Within HISS, V_Ge near the interface of Si$_{0.75}$Ge$_{0.25}$ grown pseudomorphically on Si(001) (4.9 Å into the Si0.75Ge0.25 from interface 1, at a site bonded to 1 Ge + 3 Si) (remark: one site in one model; the same calculation in HSE06 missed its lab check) is found to have a Hubbard U of the defect level, U_eff, with q = +1 as the middle charge state of 0.24 eV, a Hubbard U of the defect level, U_eff, with q = 0 as the middle charge state of 0.57 eV and a Hubbard U of the defect level, U_eff, with q = -1 as the middle charge state of 0.37 eV.
Within DD-PBE0, interstitial O in amorphous In-Ga-Zn oxide (In:Ga:Zn = 3:1:1) (at a site where it rests at charge 0 as a peroxide ion, with O bonded to Zn at 1.96 Å, In at 2.22 Å, In at 2.26 Å, and O bonded to Ga at 2.03 Å, Zn at 2.05 Å, In at 2.59 Å) (remark: a learned potential made the glass; not checked against measurements, and a related check on crystals missed; a single hole may be bound too weakly; one site in one model; a lower form of another sort isn't counted) is found to have an effective correlation energy U_eff of -0.62 eV.
interstitial C near the interface of SiO2 on the polar faces of 4H-SiC (6.1 Å into the 4H-SiC from interface 2, the C face, (000-1), of 4H-SiC against SiO2, bonded to 1 C + 2 Si at charge +2, bonded to 4 Si at charge -2) was studied in HSE06 (remark: one site in one model; a lower state of another sort isn't counted; the defect moves or rebonds away from this site; this method missed its lab check), where its Hubbard U of the defect level, U_eff, with q = 0 as the middle charge state equals 1.07 eV and its Hubbard U of the defect level, U_eff, with q = -1 as the middle charge state equals 0.10 eV.
Within DD-PBE0, O_i in a-Ga$_{2}$O$_{3}$ (at a site where it rests at charge 0 as a peroxide ion, with O bonded to Ga at 1.88 Å, Ga at 2.15 Å, and O bonded to Ga at 1.98 Å, Ga at 2.08 Å) (remark: a learned potential made the glass; not checked against measurements, and a related check on crystals missed; a single hole may be bound too weakly; one site in one model) is found to have an effective correlation energy U_eff of -0.74 eV.
Within HISS, an O$_{2}$_i molecule in a-In-Ga-Zn-O at an In:Ga:Zn atomic ratio of 3:2:1 (at a site beside a void where it rests at charge 0 as a triplet O2 molecule, with O bonded to no metal, and O bonded to In at 2.39 Å) (remark: a learned potential made the glass; not checked against measurements, and a related check on crystals missed; one site in one model) is found to have an effective correlation energy U_eff of 0.37 eV.
a single O$_{2}$ molecule in an interstitial position in amorphous InGaZnO$_{4}$ cooled from the melt at 270 K/ps (at a site beside a void where it rests at charge 0 as a triplet O2 molecule, with O bonded to no metal, and O bonded to no metal) was studied in HISS (remark: a learned potential made the glass; not checked against measurements, and a related check on crystals missed; one site in one model), where its effective correlation energy U_eff equals 0.90 eV.
N on O's site in amorphous In-Ga-Zn oxide (In:Ga:Zn = 1:1:4) (mean over sites) was studied in HSE06 (remark: a learned potential made the glass; not checked against measurements, and a related check on crystals missed; a single hole may be bound too weakly), where its effective correlation energy U_eff equals 0.22 eV.
a Si dangling bond back-bonded to three O atoms near the SiO$_{2}$/Si(001) interface (3.1 Å into the amorphous SiO2 from interface 1) was studied in HISS (remark: one site in one model; the same calculation in HSE06 missed its lab check), where its Hubbard U of the defect level, U_eff, with q = 0 as the middle charge state equals 1.47 eV.
Within r2SCAN, V_O near the a-SiO$_{2}$/a-InGaZnO$_{4}$ interface (4.3 Å into the amorphous InGaZnO4 from interface 2, at a site bonded to 4 Zn) (remark: one site in one model; a nearby site is lower; a lower state of another sort isn't counted; includes a wider rearrangement of the stack; not converged with the cell's size; a lower structure may be missing; the same calculation in HSE06 missed its lab check) is found to have a Hubbard U of the defect level, U_eff, with q = +1 as the middle charge state of -1.80 eV.
nitrogen substituting for oxygen in amorphous indium gallium zinc oxide (In:Ga:Zn = 1:4:1) (at an O site originally bonded to Ga at 1.85 Å, Ga at 1.91 Å, Ga at 2.01 Å) was studied in r2SCAN (remark: a learned potential made the glass; not checked against measurements, and a related check on crystals missed; a single hole may be bound too weakly; one site in one model), where its effective correlation energy U_eff equals -0.18 eV.
Within HSE06 (relaxed in HSE06), an O-O dimer formed by self-trapped holes (peroxide, defect charge +2) in an amorphous oxide with cation ratio In:Ga:Zn = 1:1:2 (on atoms within a few Å of an O site at the top of the valence band, originally bonded to Zn at 1.93 Å, Zn at 1.97 Å, Zn at 1.98 Å, Zn at 2.04 Å) (remark: a learned potential made the glass; not checked against measurements, and a related check on crystals missed; one site in one model) is found to have an effective correlation energy U_eff of -0.77 eV.
V_O near the a-HfO$_{2}$/a-InGaZn$_{4}$O$_{7}$ interface (2.0 Å into the amorphous InGaZn4O7 from interface 2, at a site bonded to 1 Ga + 1 In + 2 Zn) was studied in HISS (remark: one site in one model; the defect moves or rebonds away from this site; includes a wider rearrangement of the stack; not converged with the cell's size; a lower structure may be missing; the same calculation in HSE06 missed its lab check), where its Hubbard U of the defect level, U_eff, with q = +1 as the middle charge state equals -2.12 eV.
H_i near the m-HfO$_{2}$(001)/a-SiO$_{2}$ interface (5.6 Å into the monoclinic HfO2 from interface 2, bonded to 1 O at charge +1, bonded to 3 Hf at charge -1) was studied in HISS (remark: one site in one model; the H stays a proton, with its electrons on the stack's own atoms; its depth differs with its charge; the same calculation in HSE06 missed its lab check), where its Hubbard U of the defect level, U_eff, with q = 0 as the middle charge state equals -3.08 eV.
H_i at the Si$_{3}$N$_{4}$/Al$_{0.25}$Ga$_{0.75}$N interface for both polarities of Al$_{0.25}$Ga$_{0.75}$N (1.2 Å into the Al0.25Ga0.75N from interface 1, the metal face, (0001), of Al0.25Ga0.75N against Si3N4, bonded to 1 N at charge +1, bonded to 2 Al + 1 Ga at charge -1) was studied in TASK (remark: one site in one model; the H stays a proton, with its electrons on the stack's own atoms; its depth differs with its charge; the same calculation in HSE06 missed its lab check), where its Hubbard U of the defect level, U_eff, with q = 0 as the middle charge state equals -1.77 eV.
Within DD-PBE0, holes self-trapped as a peroxide in the +2 charge state in amorphous gallium zinc oxide (Ga:Zn atomic ratio 1:1) (on atoms within a few Å of an O site at the top of the valence band, originally bonded to Zn at 1.86 Å, Ga at 1.97 Å, Zn at 2.01 Å, Zn at 2.01 Å) (remark: a learned potential made the glass; not checked against measurements, and a related check on crystals missed; a single hole may be bound too weakly; one site in one model) is found to have an effective correlation energy U_eff of -0.74 eV.
Within DD-PBE0, a-In-Ga-O (In:Ga = 1:5) containing an O_i defect (at a site where it rests at charge 0 as a peroxide ion, with O bonded to Ga at 1.94 Å, Ga at 1.95 Å, and O bonded to Ga at 1.94 Å) (remark: a learned potential made the glass; not checked against measurements, and a related check on crystals missed; a single hole may be bound too weakly; one site in one model; includes a lasting rearrangement of the glass) is found to have an effective correlation energy U_eff of -1.00 eV.
nitrogen substituting for oxygen in amorphous indium gallium zinc oxide (In:Ga:Zn = 2:3:1) (mean over 6 sites with 1 In + 2 Ga around the replaced O) was studied in HSE06 (remark: a learned potential made the glass; not checked against measurements, and a related check on crystals missed; a single hole may be bound too weakly), where its effective correlation energy U_eff equals 0.01 eV.
Within TASK, interstitial H near the interface of Si3N4 on Si(001) (0.2 Å into the Si from interface 2, bonded to 1 N at charge +1, bonded to 1 Si at charge -1) (remark: one site in one model; includes a wider rearrangement of the stack; its depth differs with its charge; the same calculation in HSE06 missed its lab check) is found to have a Hubbard U of the defect level, U_eff, with q = 0 as the middle charge state of -3.23 eV.
self-trapped holes (a peroxide at charge +2) in amorphous In-Zn oxide (In:Zn = 1:3) (on atoms within a few Å of an O site at the top of the valence band, originally bonded to Zn at 1.98 Å, Zn at 1.98 Å, In at 2.07 Å, Zn at 2.14 Å) was studied in HSE06 (remark: a learned potential made the glass; not checked against measurements, and a related check on crystals missed; a single hole may be bound too weakly; one site in one model), where its effective correlation energy U_eff equals -0.81 eV.
Within HISS, missing N atom near the interface of an Al$_{2}$O$_{3}$ film on GaN(0001) (4.1 Å into the GaN from interface 1, the Ga face, (0001), of GaN against Al2O3, at a site bonded to 4 Ga) (remark: one site in one model; the same calculation in HSE06 missed its lab check) is found to have a Hubbard U of the defect level, U_eff, with q = +2 as the middle charge state of -0.05 eV, a Hubbard U of the defect level, U_eff, with q = +1 as the middle charge state of 2.61 eV and a Hubbard U of the defect level, U_eff, with q = 0 as the middle charge state of 0.06 eV.
Within r2SCAN, near-interface V_N in a SiO$_{2}$/Si$_{3}$N$_{4}$ stack (3.1 Å into the amorphous Si3N4 from interface 1, at a site bonded to 3 Si) (remark: one site in one model; a nearby site is lower; a lower state of another sort isn't counted; the same calculation in HSE06 missed its lab check) is found to have a Hubbard U of the defect level, U_eff, with q = -1 as the middle charge state of 1.31 eV.
Within HISS, V_O near the a-Al$_{2}$O$_{3}$/a-InGa$_{3}$Zn$_{2}$O$_{8}$ interface (0.3 Å into the amorphous InGa3Zn2O8 from interface 1, at a site bonded to 1 Al + 1 Ga + 1 Zn) (remark: one site in one model; includes a wider rearrangement of the stack; not converged with the cell's size; a lower structure may be missing; the same calculation in HSE06 missed its lab check) is found to have a Hubbard U of the defect level, U_eff, with q = +1 as the middle charge state of -1.75 eV.
an O vacancy near the interface of monoclinic ZrO$_{2}$(001) on amorphous SiO$_{2}$ (0.6 Å into the amorphous SiO2 from interface 1, at a site bonded to 1 Si + 1 Zr) was studied in TASK (remark: one site in one model; the same calculation in HSE06 missed its lab check), where its Hubbard U of the defect level, U_eff, with q = +1 as the middle charge state equals -0.90 eV, its Hubbard U of the defect level, U_eff, with q = 0 as the middle charge state equals 1.46 eV and its Hubbard U of the defect level, U_eff, with q = -1 as the middle charge state equals 0.64 eV.
Within HSE06, the N_O defect in a-In-Zn-O (In/Zn = 1/5) (mean over sites) (remark: a learned potential made the glass; not checked against measurements, and a related check on crystals missed; a single hole may be bound too weakly) is found to have an effective correlation energy U_eff of -0.29 eV.
an O$_{2}$_i molecule in a-In-Ga-Zn-O at an In:Ga:Zn atomic ratio of 10:1:1 (at a site beside a void where it rests at charge 0 as a triplet O2 molecule, with O bonded to In at 2.54 Å, and O bonded to Zn at 2.39 Å) was studied in HSE06 (remark: a learned potential made the glass; not checked against measurements, and a related check on crystals missed; one site in one model), where its effective correlation energy U_eff equals 0.58 eV.
N on O's site in amorphous In2O3 (at an O site originally bonded to In at 2.17 Å, In at 2.18 Å, In at 2.29 Å, In at 2.37 Å) was studied in HSE06 (relaxed in HSE06) (remark: a learned potential made the glass; not checked against measurements, and a related check on crystals missed; one site in one model), where its effective correlation energy U_eff equals -0.19 eV.
Within HSE06 (relaxed in HSE06), nitrogen substituting for oxygen in amorphous indium gallium zinc oxide (In:Ga:Zn = 2:1:2) (at an O site originally bonded to Zn at 1.97 Å, In at 2.04 Å, In at 2.09 Å) (remark: a learned potential made the glass; not checked against measurements, and a related check on crystals missed; one site in one model) is found to have an effective correlation energy U_eff of 0.68 eV.
holes self-trapped as a peroxide in the +2 charge state in amorphous indium zinc oxide (In:Zn atomic ratio 1:1) (on atoms within a few Å of an O site at the top of the valence band, originally bonded to Zn at 1.97 Å, Zn at 2.05 Å, In at 2.15 Å, In at 2.19 Å) was studied in r2SCAN (remark: a learned potential made the glass; not checked against measurements, and a related check on crystals missed; a single hole may be bound too weakly; one site in one model; includes a lasting rearrangement of the glass; a lower form of another sort isn't counted; the holes would rather be in the valence band), where its effective correlation energy U_eff equals -0.64 eV.
Within r2SCAN, nitrogen substituting for oxygen in amorphous indium gallium zinc oxide (In:Ga:Zn = 3:1:2) (at an O site originally bonded to Zn at 1.93 Å, In at 2.17 Å, Zn at 2.22 Å, In at 2.26 Å) (remark: a learned potential made the glass; not checked against measurements, and a related check on crystals missed; a single hole may be bound too weakly; one site in one model) is found to have an effective correlation energy U_eff of 0.39 eV.
V_O near the a-HfO$_{2}$/a-InGaZnO$_{4}$ interface (5.2 Å into the amorphous InGaZnO4 from interface 2, at a site bonded to 1 Ga + 2 In) was studied in HSE06 (remark: one site in one model; includes a wider rearrangement of the stack; not converged with the cell's size; a lower structure may be missing; this method missed its lab check), where its Hubbard U of the defect level, U_eff, with q = +1 as the middle charge state equals -1.68 eV.
Within HISS, an O vacancy near the interface of amorphous Al2O3 on amorphous In3GaZn2O8 (5.4 Å into the amorphous In3GaZn2O8 from interface 1, at a site bonded to 3 In + 1 Zn) (remark: one site in one model; a nearby site is lower; a lower state of another sort isn't counted; not converged with the cell's size; a charge may be bound only by the small cell; a lower structure may be missing; the same calculation in HSE06 missed its lab check) is found to have a Hubbard U of the defect level, U_eff, with q = +1 as the middle charge state of -0.46 eV.
H_i near the HfO$_{2}$/SiO$_{2}$/Si$_{0.75}$Ge$_{0.25}$(001) interface (Si$_{0.75}$Ge$_{0.25}$ strained to Si) (0.5 Å into the Si0.75Ge0.25 from interface 4, the lower (001) face of Si0.75Ge0.25 against SiO2, bonded to 1 Si at charge +1, bonded to 1 Si at charge -1) was studied in r2SCAN (remark: one site in one model; the same calculation in HSE06 missed its lab check), where its Hubbard U of the defect level, U_eff, with q = 0 as the middle charge state equals -0.35 eV.